First-principles data

Formula & Space group & System & Functional & Remark & Result \\
\hline
LaBi2Sb2 & Cmcm & - & r2SCAN & - & near-Fermi-level density of states (DOS, window half-width ≈ 0.2 eV) 0.451 states/eV per atom \\
cubic Zr₂C & - & (001) slab, 7.0 Å thin film & r2SCAN+SOC & - & near-Fermi-level density of states (DOS, window half-width ≈ 0.2 eV) 0.661 states/eV per atom \\
orthorhombic Cu₂GeSe₃ & - & (010) slab, 5.8 Å thin film & r2SCAN+D3(BJ) & - & near-Fermi-level density of states (DOS, window half-width ≈ 0.2 eV) 0.162 states/eV per atom \\
CaCoNiGe2 & I-4m2 & (100) surface, 4.0 Å film & r2SCAN & - & near-Fermi-level density of states (DOS, window half-width ≈ 0.2 eV) 0.620 states/eV per atom; spin polarization near the Fermi level -18.72 %; highest spin moment of any atom 1.789 Bohr magnetons \\
Ba₂PtPd intermetallic & - & thin (100)-oriented layer, around 11 Å in thickness, indices relative to the ordered structure's axes, outermost Pd exchanged for Au & r2SCAN & - & near-Fermi-level density of states (DOS, window half-width ≈ 0.2 eV) 0.403 states/eV per atom \\
hexagonal La₃Rh₂NiSn₃ intermetallic & P-62m & (10-10) slab, 19.4 Å thin film & r2SCAN & - & near-Fermi-level density of states (DOS, window half-width ≈ 0.2 eV) 0.534 states/eV per atom \\
hexagonal YSc₂Al₆ intermetallic & P6/mmm & - & r2SCAN+SOC & - & near-Fermi-level density of states (DOS, window half-width ≈ 0.2 eV) 0.355 states/eV per atom \\
orthorhombic MoCo₂ intermetallic & Cmcm & (001) slab, 6.1 Å thin film & r2SCAN & - & near-Fermi-level density of states (DOS, window half-width ≈ 0.2 eV) 0.928 states/eV per atom; spin polarization near the Fermi level -9.95 %; highest spin moment of any atom 1.499 Bohr magnetons \\
tetragonal barium manganese iron arsenide BaMnFeAs₂ & I-4m2 & (100) slab, 7.9 Å thin film & r2SCAN+rVV10 & - & near-Fermi-level density of states (DOS, window half-width ≈ 0.2 eV) 0.538 states/eV per atom; highest spin moment of any atom 3.893 Bohr magnetons \\
tetragonal Pd₄AuZn₅ intermetallic & P4/mmm & (110) slab, 4.1 Å thin film & r2SCAN+rVV10+SOC & - & near-Fermi-level density of states (DOS, window half-width ≈ 0.2 eV) 0.374 states/eV per atom \\
U2AsN2 & P-3m1 & (11-20) surface, 5.7 Å film & PBEsol & - & near-Fermi-level density of states (DOS, window half-width ≈ 0.2 eV) 1.799 states/eV per atom; spin polarization near the Fermi level 84.06 %; highest spin moment of any atom 1.086 Bohr magnetons \\
hexagonal lanthanum rhodium platinum phosphide La₂RhPtP₂ & P-6m2 & (11-20) slab, 8.3 Å thin film & PBEsol & - & near-Fermi-level density of states (DOS, window half-width ≈ 0.2 eV) 0.598 states/eV per atom \\
monoclinic silver gold sulfide AgAuS₂ & C2/m & (010) slab, 7.2 Å thin film & HSE06 & - & near-Fermi-level density of states (DOS, window half-width ≈ 0.2 eV) 0.360 states/eV per atom \\
monoclinic Ru₆Pt intermetallic & C2/m & (100) slab, 13.3 Å thin film & PBEsol & - & near-Fermi-level density of states (DOS, window half-width ≈ 0.2 eV) 1.201 states/eV per atom \\
tetragonal Ti₃MoCo₂ intermetallic & P4/mmm & - & r2SCAN+rVV10 & - & near-Fermi-level density of states (DOS, window half-width ≈ 0.2 eV) 0.852 states/eV per atom \\
MgCu2In & P63/mmc & (10-10) surface, 11.3 Å film & HSE06 & doubtful & near-Fermi-level density of states (DOS, window half-width ≈ 0.2 eV) 0.319 states/eV per atom \\
YIr₄Ga₆ intermetallic & - & thin (001)-oriented layer, around 9 Å in thickness, indices relative to the ordered structure's axes, outermost Ga exchanged for Cd & r2SCAN & - & near-Fermi-level density of states (DOS, window half-width ≈ 0.2 eV) 0.616 states/eV per atom \\
Nb₃MoRu₂ intermetallic & - & thin (010)-oriented layer, approx. thickness: 13 Å, orientation: {110} (parent cubic basis), substitution: Rh for outermost Ru & HISS & - & near-Fermi-level density of states (DOS, window half-width ≈ 0.2 eV) 0.387 states/eV per atom \\
hexagonal ScPdGa intermetallic & P-62m & - & WC & - & near-Fermi-level density of states (DOS, window half-width ≈ 0.2 eV) 0.685 states/eV per atom \\
TaPt₂ intermetallic & - & thin (001)-oriented layer, roughly 10 angstroms thick & WC & - & near-Fermi-level density of states (DOS, window half-width ≈ 0.2 eV) 0.582 states/eV per atom \\
Y4BiTe3 & I4/mmm & (100) surface, 15.3 Å film & PBEsol & - & near-Fermi-level density of states (DOS, window half-width ≈ 0.2 eV) 0.484 states/eV per atom \\
YbPdBi & F-43m & (110) surface, 11.7 Å film & BLYP & doubtful & near-Fermi-level density of states (DOS, window half-width ≈ 0.2 eV) 0.729 states/eV per atom \\
cubic rubidium lanthanum osmium oxide Rb₂LaOsO₆ & Fm-3m & (110) slab, 12.1 Å thin film & SCAN+rVV10 & - & near-Fermi-level density of states (DOS, window half-width ≈ 0.2 eV) 0.503 states/eV per atom \\
tetragonal CaY₄Rh₅ intermetallic & P4/mmm & (101) slab, 10.0 Å thin film & HSE06 & - & near-Fermi-level density of states (DOS, window half-width ≈ 0.2 eV) 0.399 states/eV per atom \\